DFT results

Q: What does r2SCAN+rVV10 + spin-orbit coupling give for Nb_Pd in free-standing monolayer penta-PdSe2 (remark: the same atoms are lower as another defect; such values missed their lab check)?
A: The acceptor level (-/0) above Ev is 1.39 eV, the acceptor level (-/0) below Ec is 0.21 eV, the position of the 0/-1 defect transition level relative to E_vac is -4.22 eV, the double acceptor level (2-/-) above Ev is 2.55 eV, the double acceptor level (2-/-) below Ec is -0.95 eV and the position of the -1/-2 defect transition level relative to E_vac is -3.05 eV.

Q: What does LDA on PBEsol geometries give for randomly placed Sc atoms on Al sites in Sc2Al (P63/mmc) (5.9 per 100 lattice sites, or 18% of the Al sites)?
A: The Fermi-level DOS per atom is 1.3 states/(eV atom).

Task: estimate the rev-vdW-DF2 result for Nb_6 on unpassivated Si(100) p(2×2) (buckled-dimer reconstruction) (lowest form found, unreacted with the surface) (remark: the same calculation in r2SCAN+rVV10 missed its lab check; an atom lies within the surface; rests on an intact structure that is metastable against reacting with the surface; the program warned about an electronic state; the flat form isn't level).
Answer: average binding energy per atom of the supported cluster, free-atom reference (positive = bound) 6.69 eV

Task: estimate the r2SCAN molecular dynamics result for the recoil ejection of H2O from the surface of reconstructed amorphous SiO2 with OH, plus 1.4 HCl per nm² (kick along the outward normal to the group H2O as a whole, which has no covalent bonds to the surface and whose O lies 2.30 Å below the highest atom, 1.45 nm² cell at 0 K) (remark: not checked against measurements; may be off, as the trajectory didn't conserve energy well; a learned potential made the glass; the threshold for a recoil of one of its atoms alone could be quite different).
Answer: recoil ejection threshold 1.07 eV and minimum recoil energy for ejection over the removal energy at frozen geometry 1.08

Q: What does transition-state theory with Eckart tunneling on r2SCAN-D4//ωB97X-D3(BJ) give for the gas-phase ligand exchange TaH3Cp2 + SiH2Cl2 → TaH2Cp2Cl + SiH3Cl (remark: not checked against measurements; part of the path wasn't followed, so the barrier may be higher)?
A: The log₁₀ of the rate coefficient in cm³ molecule⁻¹ s⁻¹ at 100 °C in the high-pressure limit is -26.6, the log₁₀ of the rate coefficient in cm³ molecule⁻¹ s⁻¹ at 200 °C in the high-pressure limit is -24.1, the log₁₀ of the rate coefficient in cm³ molecule⁻¹ s⁻¹ at 300 °C in the high-pressure limit is -22.5 and the log₁₀ of the rate coefficient in cm³ molecule⁻¹ s⁻¹ at 400 °C in the high-pressure limit is -21.3.

Task: estimate the HSE06 on r2SCAN+rVV10 geometries result for vacancy-compensated Ga-doped rocksalt Zn0.67Mg0.33O (Ga on 8.33% and vacancies on 4.17% of all cation sites) (stress-free, one quasi-random Zn26Mg16Ga4O48 cell) (remark: this method missed its lab check).
Answer: calculated bandgap (counting any defect levels) 3.56 eV

Q: What does r²SCAN give for Mg on Si's site next to Si on N's site in β-Si3N4 (P63/m) (on the N site with 3 Si neighbours at a mean 1.74 Å, net spin 0 μB at charge -1 and 1 μB at charge -2, in a metastable form at charge -1) (remark: such values missed their lab check)?
A: The photoluminescence linewidth at 0 K for recombination of a valence-band hole with the defect in charge state -2 is 0.47 eV.

Task: estimate the ωB97X-D3(BJ) result for the gas-phase protolysis WCl4F2 + HF → WCl3F3 + HCl.
Answer: activation entropy at 298 K and 1 bar relative to the separated reactants on the singlet surface -141.8 J/(mol K) and zero-point vibrational energy contribution to the enthalpy of activation from separated reactants along the singlet path -1.6 kJ mol⁻¹